We ran PET-OMAD-S (machine-learned potential) on RuV5 [Cmmm] (-1.5% biaxial strain in the (100) plane) (remark: without LO-TO splitting) and found that its top optical phonon is 313 cm-1.
We ran MS-PBEl on Ti2Ir2NiCuAl2 [P-4m2] and found that its volume is 13.7 Å³/atom.